Calculated properties

S3 Se3 Ta1 W2 (space group Cm, no. 8) by rVV10 -> heat of formation -0.76 eV per atom